formula; space group; functional; V/N [Å3/atom]
VPd2Pt3; P21/m; DFT (r2SCAN); 15